Q: What does RPBE//r²SCAN+rVV10 give for the reaction Si-H* + MoCl5 → Si-MoCl4* + HCl (ligand exchange on a hydrogen-ended surface) on Si(100)-(2×1), with one H on each dimer atom (1.18 nm² cell) (remark: not checked against measurements)?
A: The E<sub>ads</sub> before reaction (negative = bound) is 0.55 eV, the reaction energy from separated reactants to separated products is 0.67 eV, the reaction energy from separated reactants to adsorbed products, before desorption is 0.88 eV and the desorption energy of the gaseous product is -0.22 eV.

Task: estimate the HSE06 result for a Cd substitutional on Si in zinc-blende Si<sub>0.5</sub>Ge<sub>0.5</sub> (ordered alloy, lowest-energy configuration for each charge state) (remark: not checked against measurements).
Answer: ΔV<sub>rel</sub> (q = -2, E<sub>F</sub> = E<sub>V</sub>) 12.1 Å³, relaxation volume of the defect with charge -2, electron chemical potential at the CBM 17.7 Å³, ∂E^f/∂ε<sub>biax</sub>, (001) plane, tensile ε > 0, q = -2, E<sub>F</sub> = VBM -83 meV/% and strain sensitivity of the charged-state formation energy at the VBM, q = -2, uniaxial tensile stress along [110], signed per unit tensile strain -40 meV/%